Computed values

| Crystal | Symmetry | Case | Functional | Remark | Result |
|---|---|---|---|---|---|
| Ag adatom on a free-standing 1H-TaS₂ monolayer containing a single top-layer S vacancy | - | where it lands from above | rev-vdW-DF2 | - | Bader effective charge of Ag, positive for electron loss -0.11 e; Ag magnetic moment (Hirshfeld) 0.00 Bohr magnetons; total spin moment of the cell 0 Bohr magnetons; minimum Ag–Ta distance 2.86 angstrom |
| ruthenium aluminide | #221 | Ag diffusing by the vacancy mechanism, on Ru's site, paired with a vacancy of Ru | r²SCAN | - | Bader charge on Ag at the saddle point -0.97 e; magnetic moment of Ag at the transition state 0.0 Bohr magnetons; relaxation volume at the saddle point 6.0 Å3; shortest Ag–Al separation in the transition-state geometry 2.66 angstrom; shortest Ag–Ru separation in the transition-state geometry 2.88 angstrom |
| silicon | #227 | Ag in an interstitial site at the intrinsic (111) stacking fault, charge +1 | r²SCAN (VASP) | - | Bader charge of Ag at the lowest-energy site in the fault 0.1 e; d_min(Ag–Si) at the minimum-energy site in the fault 2.606 angstrom; Bader charge of Ag far from the fault 0.0 e; minimum Ag–Si distance far from the fault plane 2.495 angstrom |
| beta-silicon nitride | #176 | interstitial Ag, charge +1, atom: Ag with 9 N at 2.39 to 2.82 Å and 5 Si at 2.75 to 3.08 Å, part of the defect | r²SCAN | - | Ag Bader charge q (ground state) 0.53 e |
| Ag on Ta's site in amorphous Ru50Ta50 | - | mean over sites | r²SCAN | a learned potential made the glass | Bader effective charge of Ag, positive for electron loss -0.39 e; atoms-in-molecules (AIM) volume of Ag 16.6 Å3; local moment on the Ag atom 0.0 Bohr magnetons; shortest Ag–X distance (X = any atom) 2.67 angstrom |
| tungsten carbide | #187 | Ag-on-W substitution | r²SCAN | - | QTAIM atomic charge q(Ag) 0.29 e; atomic magnetic moment of silver 0.0 Bohr magnetons; relaxation volume 2.8 Å3; minimum Ag-C distance 2.34 angstrom; minimum Ag-W distance 2.81 angstrom |